Calculated properties

1. amorphous Si3N4 film surface with NH2 and NH site densities of 4.3 and 4.3 nm⁻², respectively, tricarbonyl(trimethylenemethane)ruthenium adsorbed on a full inhibitor layer of pivalic acid (bound by tBuCOOH + NH2* → C5H9O2* + NH3; 3.4 per nm²), less one molecule per cell,, 1.16 nm² surface unit cell: rev-vdW-DF2//r2SCAN+rVV10 (remark: not checked against measurements; one patch of a glass that a learned potential made; the slab has a lower form) molecular adsorption energy (negative if bound) -0.63 eV
2. amorphous SiO2 with 4.1 OH per nm², bis(ethylbenzene)molybdenum adsorbed on a full inhibitor layer of acetic acid (bound by AcOH + OH* → C2H3O2* + H2O; 3.4 per nm²), 1.45 nm² cell: r2SCAN+rVV10 (remark: not checked against measurements; one patch of a glass that a learned potential made; the slab has a lower form) molecular adsorption energy (negative if bound) -0.70 eV
3. bare Ru(0001), tricarbonyl(1,3-cyclohexadiene)ruthenium adsorbed on a full inhibitor layer of butylphosphonic acid (bound by BuPO3H2 → PC4H10O3* + ½ H2; 5.7 per nm²), 1.57 nm² cell: rev-vdW-DF2//r2SCAN+rVV10 (remark: not checked against measurements; the reference layer relaxed to a lower form) molecular adsorption energy (negative if bound) -0.41 eV
4. amorphous Al2O3 with 7.2 OH per nm², MoCl5 adsorbed on a full inhibitor layer of acetic acid (bound by AcOH + OH* → C2H3O2* + H2O; 5.4 per nm²), 1.11 nm² cell: r2SCAN+rVV10 (remark: not checked against measurements; one patch of a glass that a learned potential made; the reference layer relaxed to a lower form; the slab has a lower form) molecular adsorption energy (negative if bound) -1.28 eV
5. bare (110) face of tungsten, trimethylaluminium adsorbed, 1.13 nm² surface unit cell: RPBE//r2SCAN+rVV10 (remark: not checked against measurements) molecular adsorption energy (negative if bound) -0.54 eV
6. bare (111) face of copper, tetrakis(dimethylamido)hafnium adsorbed on a full inhibitor layer of 1-hexyne (bound by BuCCH → C6H9* + ½ H2; 6.1 per nm²), less one molecule per cell,, 1.48 nm² surface unit cell: r2SCAN+rVV10 (remark: not checked against measurements; the reference layer relaxed to a lower form) molecular adsorption energy (negative if bound) -0.80 eV
7. H-capped silicon (100)-(2×1) surface, one H on each atom of the dimers, (1-ethyl-1,4-cyclohexadiene)(ethylbenzene)ruthenium adsorbed, 1.18 nm² surface unit cell: rev-vdW-DF2//r2SCAN+rVV10 (remark: not checked against measurements) molecular adsorption energy (negative if bound) -0.62 eV
8. clean TiN (100) facet, butylphosphonic acid adsorbed, 1.16 nm² surface unit cell: rev-vdW-DF2//r2SCAN+rVV10 (remark: not checked against measurements; the adsorbed molecule has all but reacted) molecular adsorption energy (negative if bound) -1.46 eV
9. amorphous TiO2 with 4.1×10¹⁴ OH/cm², tricarbonyl(trimethylenemethane)ruthenium adsorbed on a full inhibitor layer of trimethoxy(propyl)silane (bound by Si(nPr)(OMe)3 + H* → SiC5H13O2* + CH4O; 2.0 per nm²), 1.46 nm² surface unit cell: rev-vdW-DF2//r2SCAN+rVV10 (remark: not checked against measurements; one patch of a glass that a learned potential made) molecular adsorption energy (negative if bound) -0.59 eV
10. bare (110) face of molybdenum, MoO2Cl2 adsorbed on a full inhibitor layer of CF3COOH (bound by CF3COOH → C2OF3* + O* + ½ H2; 3.9 per nm²), 1.54 nm² surface unit cell: rev-vdW-DF2//r2SCAN+rVV10 (remark: not checked against measurements) molecular adsorption energy (negative if bound) -1.44 eV